* AgPd3Te in P21/m: r²SCAN average QTAIM charge of Pd -0.14 e, average QTAIM charge of Ag 0.16 e, average QTAIM charge of Te 0.27 e
* KAuThTe3 in Cmcm: r2SCAN+rVV10 Bader volume averaged over K sites 21.9 Å3, Bader volume averaged over Au sites 26.6 Å3, Bader volume averaged over Th sites 23.1 Å3, Bader volume averaged over Te sites 42.1 Å3
* Ba2CuIr3Sb4 in P-4m2: r²SCAN imaginary part of the interband dielectric function at 0.5 eV 50, imaginary part of the interband dielectric function at 0.75 eV 42, imaginary part of the interband dielectric function at 1 eV 27, imaginary part of the interband dielectric function at 1.25 eV 20, imaginary part of the interband dielectric function at 1.5 eV 16, imaginary part of the interband dielectric function at 2 eV 9.7
* Ho5Ge3C in P63/mcm: r²SCAN intraband plasma frequency 1.98 eV, square root of the mean-square Fermi velocity 2.15 ×10⁵ m/s, figure of merit ρ_0λ 30.0 ×10⁻¹⁶ Ω m², minimum plasma frequency 1.17 eV, plasma frequency along the direction where it is highest 3.01 eV, figure of merit ρλ along the optimal transport axis 14.3 ×10⁻¹⁶ Ω m²